Computed values

1. α-cristobalite SiO₂(101) surface with 4.9 single silanol groups per nm², C atom (in C8H21HfN2; bonded to 3 H and C; one of 4 alike) of the adsorbed product of the step O-Hf(NEt2)3* → O-HfH(NEt2)2* + EtN=CHMe (earlier: Hf(NEt2)4 binds at O-H and loses NEt2 as HNEt2), coverage = 0.61/nm2: r²SCAN+rVV10 (remark: the product may have lower forms) bond distance R(C–H) 1.09 angstrom, r(C-C) 1.53 angstrom, height relative to the topmost heavy atom of the surface before adsorption 4.9 angstrom